Simulation summary

At the DD-PBE0 on HSE06 geometries level, a Ru interstitial defect in monoclinic hafnium oxide (+3 charge state, S = 1/2, near-Ci symmetry) shows a summed spin population Σρ(Hf) of 0.00 electrons, a summed spin population Σρ(O) of 0.21 electrons and a summed spin population Σρ(Ru) of 0.79 electrons.